First-principles data

O-site vacancy in amorphous quaternary In–Ga–Zn–O, In:Ga:Zn = 2:1:1, S8 (171-atom structural model) by DD-PBE0 (remark: a learned potential made the glass; not checked against measurements) → long-range migration barrier from the deepest site (charge +2) 1.61 eV
reaction Sc(Cp)* → Sc(cyclo[CCHCHCHCH])* + H* on Al/Sc-terminated Al3Sc(111) precovered with 13.8 Al per nm², slab cell with a surface area of 1.16 nm² by harmonic transition-state theory on rev-vdW-DF2 (remark: this method missed its lab check on clean surfaces' barriers; the surface itself rearranges) → log10 of the backward rate constant in s⁻¹ (300 °C, per site at unit coverages) 2.9
4H-SiC, Ca-on-Si substitution, 4H polytype, quasi-cubic (k) Si site, charge +1, 3 unpaired electrons, no free-carrier scattering, 1e20 defects/cm³, 300 K, relaxation-time approximation by HSE06 (partly with r2SCAN force constants) + T-matrix and Boltzmann transport (remark: the same calculation in r2SCAN missed its lab check on dopants that give free carriers; the defect's scattering is probably a little low; leaves out scattering by the defect's spin or reorientation; from a small supercell, whose images affect the defect strongly) → phonon frequency (below which 50% of the heat is carried) 2.6 THz, phonon mean free path (below which 50% of the heat is carried) 1100 nm
gaseous MgHCl⁻, doublet, anion of: chlorohydridomagnesium by ωB97X-D3(BJ) → harmonic wavenumber (mode 1 of 3 in ascending order) 352 cm-1, harmonic wavenumber (mode 2 of 3 in ascending order) 422 cm-1, harmonic wavenumber (mode 3 of 3 in ascending order) 1350 cm-1
anatase TiO2 with 2 Sn for Ti in 8 formula units, one quasi-random cell, stress-free, space group C2/m, the ideal anatase cell's axes a ≤ b by r2SCAN+rVV10 (remark: this method missed its lab check) → soft-mode frequency along a 135 cm-1, soft-mode frequency along b 57 cm-1, soft-mode frequency along c 318 cm-1, soft-mode share of the ionic permittivity along a 0.53, soft-mode share of the ionic permittivity along b 0.13, soft-mode share of the ionic permittivity along c 0.41
PF* → F* + P* on Ni-terminated δ-Ni2Si(100) (b < a < c setting) by harmonic transition-state theory on r2SCAN+rVV10//rev-vdW-DF2 (remark: the same calculation in rev-vdW-DF2 missed its lab check on barriers) → log10 of the forward rate constant in s⁻¹ (200 °C) 5.2, log10 of the forward rate constant in s⁻¹ (300 °C) 6.5, log10 of the forward rate constant in s⁻¹ (400 °C) 7.4
SiMe4 adsorbed on a free monolayer of MoS2, with one top S in 16 missing, not dissociated, surface concentration 0.72E14 cm-2 by RPBE-D3//r2SCAN+rVV10 (remark: not checked against measurements) → adsorption energy (negative if bound) -0.49 eV
the gas-phase ion-pair formation e⁻ + Mo(NtBu)(NH2) → Mo(NtBu)⁺ + NH2⁻ + e⁻ by ωB97M-V//ωB97X-D3(BJ) (remark: not checked against measurements) → thermochemical threshold energy at 0 K 9.29 eV
Pca2₁ HfO2 with 6.25% Si on the cation sites, epitaxially strained to the (111) plane of the polar phase at +1% biaxial strain, in its own lowest-energy orientation, single Hf30Si2O64 SQS by HSE06 on r2SCAN+rVV10 geometries (remark: not checked against measurements) → highest filled level relative to the polar Pca21 film's (aligned at the anions) 0.00 eV, lowest empty level relative to the polar Pca21 film's (aligned at the anions) 0.00 eV
monoclinic (P21/c) ZrO2 with La on 12.5% of the cation sites and F on 6.25% of the anion sites, stress-free, one quasi-random Zr28La4O60F4 cell by DFT-HSE06 (remark: not checked against measurements) → shortest edge of the pseudocubic cell 5.240 Å, middle edge of the pseudocubic cell 5.258 Å, longest edge of the pseudocubic cell 5.408 Å
amorphous HfSiO4, one H2 molecule, at one cell's lowest site, centred 2.69 Å from the nearest atom of the undisturbed glass, closest contact H to O 2.36 Å by rev-vdW-DF2 on r2SCAN+rVV10 geometries (remark: not checked against measurements; a learned potential made the glass) → solution energy (from the free gas, negative if bound) -0.08 eV
zinc-blende Ge0.5Si0.5 (F-43m), Al-on-Si substitution, ordered host, defect in charge state -1 by DFT-r2SCAN → displacement of Al from the lattice site 0.00 Å
amorphous In-Ga-Zn oxide (In:Ga:Zn = 1:4:1), O atom (bonded to 1 In and 2 Ga; 2.79 Å from the defect) at an O vacancy (charge +2; the missing O was bonded to 1 In and 2 Ga; nearest metals In at 2.2 Å, Ga at 2.7 Å, Ga at 2.8 Å, In at 3.3 Å and Ga at 3.5 Å) by HSE06 on r2SCAN geometries (remark: such values missed their lab check; a learned potential made the glass; the sign means little, as η is near 1) → quadrupole coupling C_Q of ¹⁷O -5.22 MHz
In-Ga-Zn oxide (amorphous, 2:2:1 metal atomic ratio), In atom (bonded to 6 O; 2.65 Å from the defect) at interstitial H (charge +1; as a hydroxyl; nearest metals Zn at 2.4 Å, In at 2.6 Å, In at 2.7 Å, Zn at 2.8 Å and Ga at 2.9 Å) by DFT-r2SCAN (remark: not checked against measurements; a learned potential made the glass; without the cell's charged background, about 0.2 eV higher per unit of positive charge; with the core hole its sign may differ) → initial-state In 1s binding-energy shift (relative to its element's mean in the defect-free film) -0.02 eV, initial-state In 1s binding-energy shift (relative to the same atom without the defect) -0.21 eV
lone hafnium adatom on suspended monolayer 1H-TaS2 with a tantalum monovacancy, at the transition state for crossing the sheet by rev-vdW-DF2 → distance from the sheet's mid-plane 2.26 Å, Bader charge of Hf 1.91 e, Hirshfeld moment of Hf 0.00 μB, net spin moment 0 μB, shortest Hf-S distance 2.33 Å, deformation energy of the sheet 1.29 eV
gaseous VCl3I⁺, singlet, cation of: trichloroiodovanadium by PBE0-D3(BJ)//ωB97X-D3(BJ) → electronic energy of the triplet relative to the singlet 0.78 eV
pristine Mo(110), surface Mo atom (bonded to 10 Mo, and to O of the adsorbate; 0.2 Å above the adsorbate-free surface's top heavy atom; one of 2 alike) beside intact adsorbed Mo(CO)6, adsorption density 0.89 nm⁻² by RPBE ΔSCF on r2SCAN+rVV10 geometries (remark: its lab check passed, but had no case like this; partly dissociated, with a bond stretched by over 18%) → core-level Mo 3d5/2 binding energy (from the Fermi level, calibrated to one measured line) 227.78 eV, core-level Mo 3d5/2 binding-energy shift (relative to the substrate's own line) -0.11 eV
Hf(NEtMe)4 adsorbed on bare InP(110), not dissociated, surface concentration 0.68E14 cm-2 by r2SCAN+rVV10 → deformation energy of the surface 0.48 eV, deformation energy of the adsorbate 1.43 eV, interaction energy of the deformed adsorbate and surface -4.03 eV, nonlocal dispersion term of the adsorption energy -1.00 eV
amorphous InGaZnO4 with 6.9 OH per nm², reaction MoO2Cl2 → MoO2Cl* + Cl* at a full inhibitor layer of aniline (bound by aniline + OH* → C6H6N* + H2O; 4.3 per nm²), less one molecule per cell,, 1.16 nm² cell, gas at 10 Pa by transition-state theory on optB88-vdW//r2SCAN+rVV10 (remark: not checked against measurements; one patch of a glass that a learned potential made; the slab has a lower form; with estimated vibrations) → log10 of the rate constant of the reaction from the adsorbed state in s⁻¹ (400 °C) 4.7
perovskite-structured SrHfO3, epitaxial (001) film, -3% in-plane biaxial strain, I4/mcm symmetry, axes apc ≤ bpc by DFT-PBEsol (remark: not checked against measurements; its symmetry isn't settled) → lattice constant a 3.949 Å, lattice constant b 3.949 Å, lattice constant c 4.188 Å, volume per formula unit 65.32 Å³, mean bond angle at the anions that join octahedra 160.4 degrees
beta-Si3N4, Ge-on-N substitution, charge +2, spin 1/2, on the N site with 3 Si at a mean 1.73 Å, about C1 symmetry, nucleus: Ge with 1 N at 2.07 Å and 3 Si at 2.23 to 2.35 Å, part of the defect and with the most spin by r2SCAN on HSE06 geometries (remark: this charge is never the stable one) → quadrupole coupling eQVzz/h of ⁷³Ge 165 MHz, net spin on the atom (in its Voronoi cell) 0.319 electrons
gas-phase reaction CoCp(chd) + H2 → CoH(chd) + CpH, chd: 1,3-cyclohexadiene by ωB97M(2)//PBE0-D3(BJ) (remark: not checked against measurements; the saddle lies below the separated products; the products need a change of spin; oxidative addition wasn't searched) → activation enthalpy at 298 K (one step, from separated reactants) 200.7 kJ/mol
rutile GeO2 (P4_2/mnm), Si–vacancy defect pair (Si_Ge–V_O), charge 0, atom: Si with 5 O at 1.67 to 1.76 Å, part of the defect by r2SCAN ΔSCF (remark: such values missed their lab check; the frozen core may make Si's shifts 10 to 20% too large) → core-level Si 2p binding-energy shift (relative to Si on Ge's site at charge 0) 0.03 eV, initial-state part of the Si 2p shift (relative to Si on Ge's site at charge 0) 0.04 eV, final-state (screening) part of the Si 2p shift (relative to Si on Ge's site at charge 0) -0.01 eV
molybdenum germanide (MoGe2) (Pnma), r2SCAN-relaxed structure, b < a < c by LAK + Boltzmann transport with a constant mean free path (remark: the same calculation in r2SCAN missed its lab check; a component's sign depends on the scattering that is assumed) → ordinary weak-field Hall coefficient at 295 K (negative if electron-like) (field along a) 55.7 ×10⁻¹⁰ m³/C, ordinary weak-field Hall coefficient at 295 K (negative if electron-like) (field along b) -58.8 ×10⁻¹⁰ m³/C, ordinary weak-field Hall coefficient at 295 K (negative if electron-like) (field along c) -28.7 ×10⁻¹⁰ m³/C, ordinary weak-field Hall coefficient at 295 K (negative if electron-like) (averaged over directions) -10.6 ×10⁻¹⁰ m³/C
gaseous BF(OH2), name: aquafluoroboron by ωB97M-V//ωB97X-D3(BJ) → B 2s share of the orbital emptied by vertical ionization 63 %, O 2p share of the orbital emptied by vertical ionization 15 %, B 2p share of the orbital emptied by vertical ionization 15 %, share of the orbital emptied by vertical ionization that lies outside the free atoms' occupied shells 4 %, root-mean-square radius of the orbital emptied by vertical ionization 1.6 Å
pyridine adsorbed on bare monoclinic HfO2(001), not dissociated, surface concentration 0.95E14 cm-2 by ωB97M-V//r2SCAN+rVV10 (remark: the surface is metastable, as it has a lower form; a bond of the surface opens) → adsorption energy (negative if bound) -2.18 eV
α-MoSi2 (I4/mmm), Sn on Mo's site by DFT-PBEsol (remark: not checked against measurements) → lowest principal value of the elastic dipole (positive if it expands the crystal) 9.6 eV, middle principal value of the elastic dipole (positive if it expands the crystal) 19.9 eV, highest principal value of the elastic dipole (positive if it expands the crystal) 19.9 eV
a free-standing (100) film of 6 cation layers cut from polar orthorhombic (Pca21) ZrO2, polar axis c, with 3 H2O taken up on each face per 26 Å² cell by one-shot HSE06 on r2SCAN+rVV10 orbitals and geometries (remark: the same calculation in r2SCAN+rVV10 missed its lab check) → surface energy (mean of both faces, relative to the crystal and free H2O at 0 K) -0.30 J/m2, energy change from the bare film (per H2O taken up, negative if favorable) -0.894 eV
amorphous indium-gallium oxide (1:1 In:Ga), O atom (bonded to 1 In and 2 Ga; 3.20 Å from the defect) at an O vacancy (charge 0; the missing O was bonded to 1 In and 2 Ga; nearest metals Ga at 1.6 Å, In at 2.2 Å, Ga at 3.1 Å, Ga at 3.7 Å and In at 3.8 Å) by DFT-r2SCAN (remark: such values missed their lab check; a learned potential made the glass) → quadrupole coupling C_Q of ¹⁷O -5.45 MHz, field-gradient asymmetry η 0.86
delta-TiN, As–vacancy defect pair (As_N–V_N), in the lowest-energy configuration along its migration path by DFT-PBEsol (remark: a rival form or path lies close; not checked against measurements) → lowest principal value of the elastic dipole (positive if it expands the crystal) 23.9 eV, middle principal value of the elastic dipole (positive if it expands the crystal) 26.6 eV, highest principal value of the elastic dipole (positive if it expands the crystal) 29.3 eV
OH-terminated amorphous SiO2 (4.1 OH nm⁻²), reaction O-H* + Si(nPr)Cl3 → O-Si(nPr)Cl2* + HCl (Si(nPr)Cl3 = trichloro(propyl)silane), supercell area 1.45 nm², p_gas = 10 Pa by transition-state theory on r2SCAN+rVV10 (remark: this method missed its lab check on sticking probabilities; one patch of a glass that a learned potential made; the slab has a lower form) → log10 of the net rate per site in s⁻¹, ignoring competing reactions (150 °C) -8.7, log10 of the net rate per site in s⁻¹, ignoring competing reactions (250 °C) -7.5, log10 of the net rate per site in s⁻¹, ignoring competing reactions (350 °C) -6.6, log10 of the net rate per site in s⁻¹, ignoring competing reactions (450 °C) -6.0
amorphous In-Ga-Zn oxide (In:Ga:Zn = 1:3:6), O atom (bonded to 1 Ga and 3 Zn; 3.69 Å from the defect) at an O vacancy holding one H (charge +1; as H on metal; the missing O was bonded to 1 Ga and 2 Zn; nearest metals Ga at 1.8 Å, Zn at 1.9 Å, Zn at 2.3 Å, Zn at 2.6 Å and Ga at 3.3 Å) by LAK on r2SCAN geometries (remark: such values missed their lab check; a learned potential made the glass; the sign means little, as η is near 1) → quadrupole coupling C_Q of ¹⁷O 1.84 MHz